First-principles data

| crystal | space group | system | functional | remark | result |
|---|---|---|---|---|---|
| 4H-SiC | - | nitrogen-on-carbon substitution neighboring a germanium-on-silicon substitution, 4H polytype, charge +1, on the Si site with 4 C at 1.89 to 1.90 Å and the C site with 4 Si at 1.88 to 1.90 Å, atom: N with 3 Si at 1.88 to 1.89 Å and 1 Ge at 2.03 Å, part of the defect | PBEsol ΔSCF on r2SCAN geometries | such values missed their lab check | core-level N 1s binding-energy shift (relative to N on C's site at charge +1) -0.12 eV |
| Ru(0001) surface with a monolayer of hydrogen adsorbed at fcc hollow sites | - | N atom (in C16H41HfN4, which has no bond to the surface; bonded to H, 2 C and Hf) of reacted Hf(NEt2)4 (turned into C16H41HfN4 (with H from the slab, with no bond to the surface)), coverage 0.63 per nm² | PBEsol ΔSCF on r2SCAN+rVV10 geometries | not checked against measurements; other products may be lower; the hole is probably overscreened in this small cell | core-level N 1s binding-energy shift (relative to N bonded to 2 C and Hf in gaseous Hf(NEt2)4, after adding the adsorbate-free surface's work function) 3.04 eV |
| cubic Y2O3 | - | silicon-on-yttrium substitution neighboring a nitrogen-on-oxygen substitution, charge +2, on the Y site with 6 O at 2.25 to 2.33 Å, atom: N with 1 O at 1.60 Å, 1 Si at 1.74 Å and 2 Y at 2.41 to 3.05 Å, part of the defect | HSE06 ΔSCF on r2SCAN geometries | such values missed their lab check | core-level N 1s binding-energy shift (relative to N on O's site at charge -1) 4.52 eV |
| α-GaN | - | zinc-on-gallium substitution neighboring a fluorine-on-nitrogen substitution, charge -1, atom: N with 3 Ga at 1.89 to 1.92 Å and 1 Zn at 1.99 Å, 2.0 Å from the defect | HSE06 ΔSCF on r2SCAN geometries | such values missed their lab check | core-level N 1s binding-energy shift (relative to the perfect crystal) -0.94 eV |
| clean hexagonal La2O3(0001) | - | N atom (bonded to 2 C and Si, and to La of the surface; one of 2 alike) of intact adsorbed SiMe2(NMe2)2, coverage 0.83 per nm² | HSE06 ΔSCF on r2SCAN+rVV10 geometries | not checked against measurements; a little less sure, as it converged slowly | core-level N 1s binding-energy shift (relative to N bonded to 2 C and Si in gaseous SiMe2(NMe2)2) -1.59 eV |
| F-terminated amorphous Al2O3 (7.2 F nm⁻²) | - | N atom (bonded to 2 C and Si, and to Al of the surface; N-C 1.49 Å, N-Si 1.79 Å, N-surface Al 2.22 Å) of intact adsorbed SiMe2(NMe2)2, coverage 0.90 per nm² | HSE06 ΔSCF on r2SCAN+rVV10 geometries | not checked against measurements; one small patch, and a learned potential made the glass; the surface is metastable, as it has a lower form | core-level N 1s binding-energy shift (relative to N bonded to 2 C and Si in gaseous SiMe2(NMe2)2) 2.68 eV |
| fluorinated wurtzite ZnO(10-10), with 11.9 F per nm² | - | N atom (bonded to 2 C and Si) of intact adsorbed SiMe2(NMe2)2, coverage 0.75 per nm² | PBEsol ΔSCF on r2SCAN+rVV10 geometries | not checked against measurements; the surface is metastable, as it has a lower form; a bond of the surface opens | core-level N 1s binding-energy shift (relative to N bonded to 2 C and Si in gaseous SiMe2(NMe2)2) 1.40 eV |
| bare, distorted (100) surface of cubic TaN | - | N atom (in C6H18N3Sn; bonded to 2 C and Sn, and to Ta of the surface; one of 2 alike) of reacted Sn(NMe2)4 (split into C6H18N3Sn (on Ta) and C2H6N (on Ta)), coverage 0.65 per nm² | RPBE ΔSCF on r2SCAN+rVV10 geometries | not checked against measurements; the thin slab distorts; the surface is metastable, as it has a lower form; the slab is probably too thin, so it may be 0.4 eV off; other products may be lower | core-level N 1s binding-energy shift (relative to N bonded to 2 C and Sn in gaseous Sn(NMe2)4, after adding the adsorbate-free surface's work function) -0.96 eV |
| a-InGaZnO4 functionalized with OH at 6.9 groups/nm² | - | N atom (in C8H20N2OTa; bonded to 2 C and Ta) of the adsorbed product of the step O-Ta(NtBu)(NEt2)2* + H2O → O-Ta(NtBu)(NEt2)(OH)* + HNEt2 (earlier: Ta(NtBu)(NEt2)3 binds at O-H and loses NEt2 as HNEt2), coverage 0.86 per nm² | PBEsol ΔSCF on r2SCAN+rVV10 geometries | not checked against measurements; one small patch, and a learned potential made the glass; the surface is metastable, as it has a lower form; the product may have lower forms | core-level N 1s binding-energy shift (relative to N bonded to 2 C and Ta in gaseous Ta(NtBu)(NEt2)3) -0.80 eV |
| a-SiO2 functionalized with OH at 4.1 groups/nm² | - | N atom (in C11H24HfN3; bonded to 2 C and Hf; one of 2 alike) of reacted HfCp(NMe2)3 (turned into C11H24HfN3 (with H from the slab, on O)), coverage 0.69 per nm² | PBEsol ΔSCF on r2SCAN+rVV10 geometries | not checked against measurements; one small patch, and a learned potential made the glass; the surface is metastable, as it has a lower form; other products may be lower | core-level N 1s binding-energy shift (relative to N bonded to 2 C and Hf in gaseous HfCp(NMe2)3, a mean over 3 such atoms) -0.10 eV |
| β-Si3N4 | - | titanium-on-silicon substitution neighboring a phosphorus-on-silicon substitution, charge +1, atom: N with 1 P at 1.62 Å, 1 Si at 1.75 Å and 1 Ti at 1.94 Å, 1.6 Å from the defect | r2SCAN ΔSCF | such values missed their lab check | core-level N 1s binding-energy shift (relative to the same site in the perfect crystal) 0.67 eV; core-level N 1s binding-energy shift (relative to the mean over N's sites in the perfect crystal) 0.77 eV; initial-state part of the N 1s shift (relative to the same site in the perfect crystal) 0.94 eV; final-state (screening) part of the N 1s shift (relative to the same site in the perfect crystal) -0.27 eV |
| bare m-HfO2(001) surface | - | N atom (in C4H13N2Si; bonded to 2 C and Si) of reacted SiH(NMe2)3 (split into C4H13N2Si (on Hf and O) and C2H6N (on Hf)), coverage 0.95 per nm² | PBEsol ΔSCF on r2SCAN+rVV10 geometries | not checked against measurements; the surface is metastable, as it has a lower form; other products may be lower | core-level N 1s binding-energy shift (relative to N bonded to 2 C and Si in gaseous SiH(NMe2)3) 0.29 eV |
| zinc-blende InP | - | oxygen-on-phosphorus substitution neighboring a nitrogen-on-phosphorus substitution, charge +1, atom: N with 4 In at 2.19 to 2.28 Å, part of the defect | r2SCAN ΔSCF | such values missed their lab check; one k-point can split like atoms by about 0.3 eV | core-level N 1s binding-energy shift (relative to N on P's site at charge 0) 0.35 eV; initial-state part of the N 1s shift (relative to N on P's site at charge 0) 0.36 eV; final-state (screening) part of the N 1s shift (relative to N on P's site at charge 0) -0.01 eV |
| Si3N4/Al0.25Ga0.75N (polar faces) | - | N atom (bonded to 3 Si at 1.71 to 1.77 Å; 5.1 Å from the defect's centre; 3.9 Å into the amorphous Si3N4 from the interface at the metal face (0001) of Al0.25Ga0.75N) at an N vacancy (charge +1; 1.2 Å into the amorphous Si3N4 from the interface at the metal face (0001) of Al0.25Ga0.75N) in a stack | PBEsol ΔSCF on HSE06 geometries | atoms' shifts narrowly missed their lab check; one small model of the interface; includes this model's interface dipole | core-level N 1s binding-energy shift (relative to the mean line inside the Al0.25Ga0.75N without the defect) 0.37 eV; initial-state part of the N 1s shift (relative to the mean line inside the Al0.25Ga0.75N without the defect) -0.33 eV; final-state (screening) part of the N 1s shift (relative to the mean line inside the Al0.25Ga0.75N without the defect) 0.70 eV |
| Al2SiO5/GaN(0001) stack | - | N atom (bonded to 4 Ga at 1.89 to 2.04 Å; 1.9 Å from the defect's centre; 1.5 Å into the GaN from the interface at the Ga face (0001) of GaN) at a Ga dangling bond (backed by three N) (charge +1; 1.2 Å into the GaN from the interface at the Ga face (0001) of GaN) in a stack | PBEsol ΔSCF on HSE06 geometries | atoms' shifts narrowly missed their lab check; one small model of the interface | core-level N 1s binding-energy shift (relative to the same atom without the defect) 0.95 eV; initial-state part of the N 1s shift (relative to the same atom without the defect) 1.05 eV; final-state (screening) part of the N 1s shift (relative to the same atom without the defect) -0.10 eV |
| Si0.5Ge0.5(100)-(2×1) slab whose dimer atoms each carry one H | - | N atom (in C6H18AlN3; bonded to 2 C and Al, and to Si of the surface) of reacted Al(NMe2)3 (inserted into a surface Ge-Si bond), coverage 0.82 per nm² | HSE06 ΔSCF on r2SCAN+rVV10 geometries | not checked against measurements; one random arrangement of the alloy; other products may be lower | core-level N 1s binding-energy shift (relative to N bonded to 2 C and Al in gaseous Al(NMe2)3) 1.02 eV |
| clean Ge(100)-p(2×2) surface with asymmetric dimers | - | N atom (in C6H18N3Sn; bonded to 2 C and Sn) of reacted Sn(NMe2)4 (split into C6H18N3Sn (on Ge) and C2H6N (on Ge)), coverage 0.78 per nm² | PBEsol ΔSCF on r2SCAN+rVV10 geometries | not checked against measurements; other products may be lower | core-level N 1s binding-energy shift (relative to N bonded to 2 C and Sn in gaseous Sn(NMe2)4) -0.80 eV |
| wurtzite AlN | P63mc | Ga on Al's site next to Sc on Al's site, charge 0, atom: N with 2 Al at 1.87 Å, 1 Ga at 1.93 Å and 1 Sc at 2.07 Å, 1.9 Å from the defect | PBEsol ΔSCF on r2SCAN geometries | such values missed their lab check | core-level N 1s binding-energy shift (relative to the perfect crystal) -0.17 eV |
| hydroxylated monoclinic ZrO2(-111), with 4.5 bridging OH per nm² | - | N atom (bonded to 2 C and Hf, and to Zr of the surface; one of 2 alike) of intact adsorbed Hf(NEtMe)4, coverage 0.75 per nm² | HSE06 ΔSCF on r2SCAN+rVV10 geometries | not checked against measurements; at best metastable, as a reacted form is lower; a bond of the surface opens | core-level N 1s binding-energy shift (relative to N bonded to 2 C and Hf in gaseous Hf(NEtMe)4) -0.60 eV |
| Si3N4/GaN (polar faces) | - | N atom (bonded to 3 Si at 1.66 to 1.85 Å; 1.7 Å from the defect's centre; 3.6 Å into the amorphous Si3N4 from the interface at the N face (000-1) of GaN) at a Si dangling bond (backed by three N) (charge +1; 4.9 Å into the amorphous Si3N4 from the interface at the N face (000-1) of GaN) in a stack | r2SCAN ΔSCF on HSE06 geometries | atoms' shifts narrowly missed their lab check; one small model of the interface | core-level N 1s binding-energy shift (relative to the same atom without the defect) 1.14 eV |
| bare CoSi2(111) slab whose topmost trilayer is Si–Co–Si | - | N atom (bonded to 2 C and Al, and to Si of the surface; one of 2 alike) of intact adsorbed Al(NMe2)3, coverage 0.91 per nm² | r2SCAN ΔSCF on r2SCAN+rVV10 geometries | not checked against measurements | core-level N 1s binding-energy shift (relative to N bonded to 2 C and Al in gaseous Al(NMe2)3, after adding the adsorbate-free surface's work function) 0.82 eV; initial-state part of the N 1s shift (relative to N bonded to 2 C and Al in gaseous Al(NMe2)3, after adding the adsorbate-free surface's work function) 3.21 eV; final-state (screening) part of the N 1s shift (relative to N bonded to 2 C and Al in gaseous Al(NMe2)3, after adding the adsorbate-free surface's work function) -2.39 eV |
| surface-hydroxylated anatase TiO2(001) (4.7 OH_t/nm²) | - | N atom (bonded to 2 C and Hf; one of 2 alike) of intact adsorbed HfCp(NMe2)3, coverage 0.78 per nm² | r2SCAN ΔSCF on r2SCAN+rVV10 geometries | not checked against measurements; the real surface's full reconstruction is left out; at best metastable, as a reacted form is lower | core-level N 1s binding-energy shift (relative to N bonded to 2 C and Hf in gaseous HfCp(NMe2)3, a mean over 3 such atoms) 0.07 eV; initial-state part of the N 1s shift (relative to N bonded to 2 C and Hf in gaseous HfCp(NMe2)3, a mean over 3 such atoms) 1.13 eV; final-state (screening) part of the N 1s shift (relative to N bonded to 2 C and Hf in gaseous HfCp(NMe2)3, a mean over 3 such atoms) -1.06 eV |
| Al2O3/GaN(0001) stack | - | N atom (bonded to 1 N at 1.52 Å and 3 Ga at 2.02 to 2.10 Å; 1.6 Å from the defect's centre; 6.4 Å into the GaN from the interface at the N face (000-1) of GaN) at a Ga vacancy (charge +3; 6.1 Å into the GaN from the interface at the Ga face (0001) of GaN) in a stack | r2SCAN ΔSCF on HSE06 geometries | atoms' shifts narrowly missed their lab check; one small model of the interface; the glass has partly ordered; atoms move off their sites | core-level N 1s binding-energy shift (relative to the same atom without the defect) 2.10 eV |
| Si3N4/Si(111) interface | - | N atom (bonded to 3 Si at 1.74 to 1.82 Å; 3.4 Å from the defect's centre; 0.7 Å into the amorphous Si3N4 from the interface) at an N vacancy (charge -1; 1.2 Å into the amorphous Si3N4 from the interface) in a stack | r2SCAN ΔSCF on HSE06 geometries | atoms' shifts narrowly missed their lab check; one small model of the interface | core-level N 1s binding-energy shift (relative to the same atom without the defect) -0.82 eV |